Calculated properties

interstitial Ga near the interface of amorphous Al2O3 on amorphous InGa3Zn2O8, 1.3 Å into the amorphous InGa3Zn2O8 from interface 1, bonded to 4 O at charge +3, bonded to 1 Ga + 3 O at charge +1 by DFT-HSE06 (remark: one site in one model; one charge is only metastable; includes a wider rearrangement of the stack; the defect moves or rebonds away from this site; not converged with the cell's size; an unsure charge correction; this method missed its lab check; includes rebonding) => vertical CTL (+2 → +3) referenced to the VBM of a-InGa<sub>3</sub>Zn<sub>2</sub>O<sub>8</sub> 1.07 eV, energy gained by relaxing the defect in charge state +3 from the geometry of charge state +2 3.49 eV, mass-weighted displacement ΔQ between charge states +3 and +2 17.1 amu^½ Å
Zn_Hf defect near the interface between amorphous HfO<sub>2</sub> and the amorphous InGa<sub>3</sub>Zn<sub>2</sub>O<sub>8</sub> beneath it, d = 0.9 Å from interface 2 into a-HfO<sub>2</sub>, local coordination 6 × O by DFT-HSE06 (remark: one site in one model; a metastable level; includes a wider rearrangement of the stack; involves a charge at which the stack's own anions bond to each other; not converged with the cell's size; this method missed its lab check; includes rebonding) => vertical CTL (+1 → +2) referenced to the VBM of a-InGa<sub>3</sub>Zn<sub>2</sub>O<sub>8</sub> 0.03 eV, energy gained by relaxing the defect in charge state +2 from the geometry of charge state +1 1.07 eV, mass-weighted displacement ΔQ between charge states +2 and +1 13.5 amu^½ Å